First-principles data

vdW-DF3-opt1 run on tetragonal Ag2MgGeSe4 in I-4 finished: electron band mass = 0.07 m₀
DFT-r2SCAN run on triclinic CdMgGe2P3As in P1 finished: lattice parameter a = 5.788 Å, b = 5.833 Å, length of lattice vector c = 6.779 Å, theoretical density = 4.082 g/cm^3, mean NN distance = 2.400 Å, shortest center-to-vertex distance in the As coordination polyhedron = 2.425 Å
DFT-r2SCAN run on trigonal Al2ZrSrBa2O9 in P-3m1 finished: DOS near E_F (about ±0.4 eV) = 0.668 states/eV per atom, highest Γ-point phonon frequency of the simulation cell = 731.3 1/cm, ΔH_mix relative to Sr3ZrAl2O9 (P-3m1) and Ba3ZrAl2O9 (P-3m1) = 2.469 meV atom⁻¹
DFT-HSE06 run on tetragonal TaTiBa2O6 in P4/mmm finished: calculated VBM–CBM gap = 0.00 eV